Calculated properties

wurtzite GaN (space group P63mc), Mg on Ga's site, charge -1, no free-carrier scattering, 1e20 defects/cm³, averaged over directions / r2SCAN + T-matrix and Boltzmann transport (remark: this method missed its lab check on dopants that give free carriers; the defect's scattering is probably a little low) / drop in κ_lat at room temperature: 31 % / added lattice thermal resistivity Δ(1/κL) at room temperature: 1.9 m K/kW
scandium-doped ZrO2, monoclinic P21/c polymorph, 6.25% cation-site substitution, 1.56% of O sites vacant as compensation, coherent with the (111) plane of the polar phase at 0% biaxial strain, in its own most stable orientation, one SQS supercell (Zr30Sc2O63) / GGA-PBEsol (remark: not checked against measurements; the monoclinic phase is strongly distorted) / shortest pseudocubic lattice parameter: 5.083 Å / intermediate pseudocubic lattice constant: 5.179 Å / largest pseudocubic lattice parameter: 5.383 Å
SiC (space group P6_3mc), 4H phase, compressed in the [10-10] direction, lateral and shear stresses relaxed / r²SCAN / ΔV/V0 at a compressive strain of 12%: -8.0 % / ΔV/V0 at a compressive strain of 14%: -9.1 % / ΔV/V0 at a compressive strain of 16%: -10.1 % / ΔV/V0 at a compressive strain of 16.6%: -10.3 % / ΔV/V0 at a compressive strain of 17.3%: -10.6 % / ΔV/V0 at a compressive strain of 18%: -10.9 %
α-cristobalite SiO2 (101) with silanol number αOH = 4.9 nm⁻² (single silanols), Hf atom (in C12H14Hf; bonded to 10 C, and to O of the surface) of the adsorbed product of the step O-Hf(MeCp)2(OMe)* + H → O-Hf(MeCp)2* + MeOH (earlier: Hf(MeCp)2Me(OMe) binds at O-H and loses Me as CH4), adsorbed at an areal density of 0.61/nm² / r2SCAN ΔSCF on r2SCAN+rVV10 geometries (remark: not checked against measurements; the product may have lower forms; about the mean of a spin-split line; less sure for a transition metal in a compound) / core-level Hf 4f7/2 binding-energy shift (relative to Hf bonded to O and 11 C in gaseous Hf(MeCp)2Me(OMe)): -0.09 eV / initial-state part of the Hf 4f7/2 shift (relative to Hf bonded to O and 11 C in gaseous Hf(MeCp)2Me(OMe)): 0.49 eV / final-state (screening) part of the Hf 4f7/2 shift (relative to Hf bonded to O and 11 C in gaseous Hf(MeCp)2Me(OMe)): -0.58 eV
gas-phase GeH3Br fragmenting into GeH2Br and atomic hydrogen / CCSD(T)//ωB97X-D3(BJ) (remark: not checked against measurements) / D_0: 3.52 eV
two-atom system of uncharged Be and Ba in free space, μ < 0 if Ba is δ−, lowest-energy electronic solution found / scalar-relativistic r2SCAN / dipole moment at a separation of 1.5 Å: 5.89 D / dipole moment at a separation of 1.6 Å: 5.61 D / dipole moment at a separation of 1.8 Å: 6.56 D / dipole moment at a separation of 2 Å: 6.94 D / dipole moment at a separation of 2.2 Å: 7.26 D / dipole moment at a separation of 2.4 Å: 7.64 D
the gas-phase dissociative electron attachment e⁻ + GaCl2(NHtBu) → GaCl2 + NHtBu⁻ / B2GP-PLYP-D3(BJ)//ωB97X-D3(BJ) (remark: not checked against measurements) / 0 K thermochemical threshold energy: 2.81 eV
amorphous Si4O5N2, one Cl2 molecule, at one cell's bottleneck, in a ring of 8 Si, 2 N and 6 O atoms, centred 1.82 Å from the nearest atom of the undisturbed glass, closest contact Cl to O 2.64 Å / PBE0-D3(BJ) on r2SCAN+rVV10 geometries (remark: not checked against measurements; a learned potential made the glass; for the intact gas, which may also react with the glass) / energy barrier for permeation from the gas phase to the highest saddle point on the most favourable path through the glass: 1.88 eV / diffusion barrier (highest point on the lowest-barrier path through the glass, relative to the lowest-energy site): 1.82 eV
V_O plus 2 N replacing 2 neighboring O, near the a-Al2O3/a-InGaZnO4 heterointerface, 0.2 Å from interface 1 on the amorphous InGaZnO4 side / HSE (remark: one site in one model; includes a wider rearrangement of the stack; an unsure charge correction; this method missed its lab check) / Fermi level above the amorphous InGaZnO4 VBM at which charge states +4 and 0 have equal formation energy: 2.58 eV
adsorbate-free Si(001)-(2x1), band of the Si-H stretch of SiH bonded to C and two Si (one mode per cell) at the reacting site after the step Si2H6(g) → Si2H5* + H* (at the two atoms of one dimer (bare Si and bare C)), in-plane cell area of 2.4 nm² / GGA-PBEsol (remark: the product may have lower forms) / harmonic frequency: 2076 cm⁻¹
Y–O bond cleavage in YCl2(H2O)-OY(OH)2(H2O) (a cluster model of Y2O3) by OH⁻ in aqueous solution, hydrolysis in 1 M etchant with 3 extra explicit solvent waters / PBE0-D3(BJ)/SMD//B3LYP-D4 (remark: this method missed its lab check; the change with temperature is unreliable; rough, as its top isn't a saddle; the metal has fewer neighbors than in many solids, so may react far more easily than its film; the metal may hold too few waters; ωB97M-V's barriers on metals are below measured ones; forms with a further bridge, which can be much lower, were left out) / log10 of the reaction rate per bond in 1/s from the Eyring equation at 80 °C with 1 M etchant: 6.5
zinc-blende InAs (space group F-43m), substitutional boron on the indium site (B_In), electrically neutral, 1x10^20 defects/cc / HSE06 (partly with r2SCAN force constants) + T-matrix and Boltzmann transport (remark: the same calculation in r2SCAN missed its lab check) / κ_lat at room temperature with boundary scattering (L = 20 nm): 2.72 W/mK / κ_lat at room temperature with boundary scattering (L = 100 nm): 5.48 W/mK / κ_lat at room temperature with boundary scattering (L = 1000 nm): 10.9 W/mK
the Σ9 (771)/(-5-57)[1-10] asymmetric tilt grain boundary in fcc Au / PBEsol + Landauer transport (remark: the same calculation in r2SCAN missed its lab check; a lower structure may exist; may depend on the cell's size) / resistance-area product: 0.368 fΩ m² / R̄ (incident from (771) grain): 26.5 % / R̄ (incident from (-5-57) grain): 22.1 % / specific Landauer conductance (per unit area): 0.6605 ×10¹⁵ S/m²
reaction Ru(tmm)(CO)* → Ru(tmm)* + CO* on Ru(10-15), tmm: trimethylenemethane / RPBE//rev-vdW-DF2 (remark: the top lies below the separated reactants or products) / forward barrier Ea,fwd, referenced to the adsorbed reactant: 0.23 eV
gaseous Zn(CH2tBu)Cl, name: chloro(neopentyl)zinc / PBE0-D3(BJ)//ωB97X-D3(BJ) / ionisation energy (vertical): 9.76 eV
the gas-phase dissociation CHCl=CHCl → CHClCH + Cl, parent molecule: (Z)-1,2-dichloroethylene / B2GP-PLYP-D3(BJ)//ωB97X-D3(BJ) (remark: not checked against measurements) / D_0: 3.97 eV
the reaction MoO((CH3)3CN)* → MoO* + (CH3)3CN* on Mo(110) / harmonic transition-state theory on RPBE//rev-vdW-DF2 (remark: no saddle, and the path may rise further) / log10 of the site-normalized backward rate constant in s⁻¹ at unit coverages, 300 °C: 9.6
near-interface Sn_In after H addition in a stack of amorphous Al2O3 on (001)-oriented bixbyite In2O3, site in bixbyite In2O3, depth 0.9 Å, origin at interface 1 / HSE (remark: one site in one model; the passivant doesn't stay bonded at the defect; its depth differs with its charge; this method missed its lab check) / Fermi contact coupling of 1H at the atom carrying the most spin, charge state +1: 1193.8 MHz
reaction Co(acac)2* → Co(CH3C(O)CHC(CH2)O)(acac)* + H* on Co/Si-terminated CoSi(100), acac: acetylacetonate / rev-vdW-DF2 (remark: this method missed its lab check) / forward barrier Ea,fwd, referenced to the adsorbed reactant: 0.61 eV / transition-state energy relative to the gas-phase reactant: -2.29 eV
process RuO2Br(g) + e⁻ → RuOBr(g) + O⁺(g) + 2e⁻ / CCSD(T)//ωB97X-D3(BJ) (remark: not checked against measurements; some of this molecule's thresholds have a large triples correction; a ground state's spin is unsure) / 0 K thermochemical threshold energy: 18.76 eV
NiSi (space group Pnma), copper diffusion via vacancies, substitutional on the Ni site, paired with a Ni vacancy, b < a < c setting / r²SCAN / Bader atomic charge of copper in the transition-state configuration: -0.57 e / magnetic moment of Cu at the transition state: 0.0 μ_B / relaxation volume at the saddle point: 6.1 Å^3 / nearest copper-silicon distance at the transition state: 2.11 Å / nearest copper-nickel distance at the transition state: 2.25 Å
α-GeTe (space group R3m), substitutional titanium on the germanium site (Ti_Ge) / r2SCAN+rVV10 (remark: the spin is unsure) / number of unpaired spins in charge state +2: 0.0 / number of unpaired spins in charge state +1: 1 / number of unpaired spins in charge state 0: 2 / Ti local moment for q = +1 (PAW sphere): 1.03 μ_B / Ti local moment for q = 0 (PAW sphere): 1.55 μ_B
adlayer of Cp on Si-terminated TiSi(210) (axes b < c < a), in-plane cell area 0.97 nm² / rev-vdW-DF2 (remark: the surface itself rearranges) / work function at a coverage of 2.1 per nm²: 4.04 eV / mean Bader partial charge summed over each adsorbate, at 2.1 adsorbates per square nanometer: -0.49 e / work function at a coverage of 3.1 per nm²: 3.95 eV / mean Bader partial charge summed over each adsorbate, at 3.1 adsorbates per square nanometer: -0.52 e / work function at a coverage of 4.1 per nm²: 4.46 eV / mean Bader partial charge summed over each adsorbate, at 4.1 adsorbates per square nanometer: -0.51 e
the reactant complex of the gas-phase reaction MoOF4 + Si(O)(OSiH3)2 → MoO(OSiF(OSiH3)2)F3, singlet; second reactant: a molecular model of a silanone, which is an Si=O; surface modeled: silica / ωB97X-V / Mo–O bond length (additional bond between the reactants): 2.22 Å / Mayer bond order of the additional Mo–O bond between the two reactants: 0.36 / Hirshfeld group charge Q of the atoms originating from the first reactant: 0.24 e
wurtzite AlN (space group P6_3mc), substitutional carbon on the aluminum site (C_Al), q = +1, C3v / r²SCAN / average distance between the defect C atom and 4 neighboring N atoms: 1.581 Å / net integrated spin magnetization: 0 μ_B
dissociative electron attachment to gas-phase IrO2F yielding IrOF⁻ + O / B2GP-PLYP-D3(BJ)//ωB97X-D3(BJ) (remark: not checked against measurements) / 0 K thermochemical threshold energy: 2.23 eV
a-Ga2O3, O atom (bonded to 3 Ga; 3.86 Å from the defect) at an O vacancy holding one H (charge +1; as H on metal; the missing O was bonded to 3 Ga; nearest metals Ga at 1.8 Å, Ga at 2.0 Å, Ga at 2.3 Å, Ga at 3.1 Å and Ga at 3.2 Å) / r²SCAN (remark: not checked against measurements; a learned potential made the glass; without the cell's charged background, about 0.2 eV higher per unit of positive charge; with the core hole its sign may differ) / O 1s binding energy shift without final-state effects, relative to the O average in the defect-free film: 0.25 eV / defect-induced initial-state shift in the O 1s binding energy of the same atom: 0.43 eV
Ce-doped InGaZnO4 (R3m, 11.1% of Ga sites substituted, 1.4×10²¹ cm⁻³), Ga and Zn ordered into separate layers, periodic impurities in the neutral charge state, lattice vectors from r2SCAN before doping, SOC off / TASK on r2SCAN geometries (remark: the same calculation in HSE06 missed its lab check; dopant states pin the Fermi level, so the carrier count is an estimate) / BM shift (undoped host, RBA, same electron density n): 0.494 eV / electron effective mass from the plasma frequency (undoped host, rigid bands, same n): 0.338 m_e / bare plasma energy for the same number of electrons in the rigid bands of the undoped host: 1.03 eV
cubic Dy2O3, substitutional carbon on the oxygen site (C_O), Δμi = 0 for all elements, relative to the elemental phases / HSE (remark: the guest's 4f shell is frozen; not checked against measurements) / defect formation energy ΔHD,q (q = 0, EF = EV): 9.29 eV / defect formation energy ΔHD,q (q = -1, EF = EV): 12.66 eV / defect formation energy ΔHD,q (q = -2, EF = EV): 16.76 eV
(2×1)-reconstructed Si0.5Ge0.5(100) surface with each dimer atom terminated by one hydrogen atom, etch step (*Si)SiH3 + *Ge-H → *Si + *Ge + SiH4(g) (SiH4 leaving, with a neighbour's H; once the site has reacted with 2 H2), Si–H = 1.48/1.48/1.49 Å and Si–Si = 2.35 Å at the reacting Si before scission of its 2.35 Å bond, 1.22 nm² supercell / r2SCAN+rVV10 (remark: its k-points omit Γ, so the gap may be too wide; one random arrangement of the alloy) / slab HOMO energy vs. vacuum before the reaction step: -5.10 eV / E_LUMO − E_vac of the slab before reaction: -3.30 eV
two-atom system of uncharged Zn and As in free space, zero of energy at infinitely separated atoms, lowest electronic state obtained / scalar-relativistic CCSD(T) (remark: not checked against measurements) / energy relative to the separated atoms at R = 1.1 Å: 63.50 eV / energy relative to the separated atoms at R = 1.2 Å: 40.24 eV / energy relative to the separated atoms at R = 1.3 Å: 25.82 eV / energy relative to the separated atoms at R = 1.4 Å: 16.61 eV / energy relative to the separated atoms at R = 1.5 Å: 10.62 eV / energy relative to the separated atoms at R = 1.6 Å: 6.693 eV
dissociative electron attachment to gas-phase MoClBr yielding MoCl⁻ + Br / r2SCAN-D4//ωB97X-D3(BJ) (remark: not checked against measurements; a ground state's spin is unsure) / 0 K thermochemical threshold energy: 2.21 eV